First-principles data

Crystal, Space group, Case, Theory, Density of electronic states g(E) within roughly 0.2 eV on either side of the Fermi level [states/eV per atom], ΔE vs. the undeformed cell [meV/atom], Half-trace of the in-plane stress tensor (compression negative) [GPa]
PdBaSiGe₂, "I4mm, No. 107", +2% biaxial strain in the (100) plane, MS0, 0.366, 6.444, 2.200